DFT results

| Crystal | System | Method | E_mix (reference: GeTe and GeS sheets of the same type) [meV atom⁻¹] |
|---|---|---|---|
| Ge2TeS | sheet | PBE | 21.25 |